Tl3Co2PaO6 (C2/m, monoclinic) by r²SCAN+U -> hole mass (at 2° from the normal to the ab plane) 1.2 m_e, hole mass (along b) 1.2 m_e, hole mass (at 2° from a) 1.5 m_e
C4H7InO5 (Cmcm) by r²SCAN+rVV10 -> hole mass (along a) 3.6 m_e, hole mass (along b) 4.7 m_e, hole mass (along c) 8.0 m_e